DFT results

We ran rev-vdW-DF2 on the reaction Cu(Cp)* → Cu* + (Cp)* on Cu(111) and found that its stretched Cu-C bond length in the TS geometry (bond breaking) is 2.59 Å, its absolute value of the transition-state imaginary frequency, frozen slab is 60 cm^-1, its net atomic Bader charges summed over the adsorbate in the transition state is -0.26 e and its ΔE_ZPE‡ for the forward reaction is -0.06 eV.
When the reaction Cu(hfac)(vtms)* → Cu(hfac)* + vtms* on Al-terminated θ-CuAl2(001) precovered with 13.7 H per nm² (1.83 nm² cell, hfac: hexafluoroacetylacetonate, vtms: vinyltrimethylsilane, SiC5H12) is calculated with rev-vdW-DF2 (remark: the barrier may be far too high, as the path may not begin at the reactant's lowest pose; the saddle has no imaginary mode on a rigid slab; the surface itself rearranges; the layer rearranges into a higher form than its reference, and a lower one may exist; may include a further rebuilding of the surface; further bonds break past the saddle), the stretched Cu-C bond length in the TS geometry (bond breaking) is 2.25 Å, the net atomic Bader charges summed over the adsorbate in the transition state is -3.28 e and the ΔE_ZPE‡ for the forward reaction is -0.07 eV.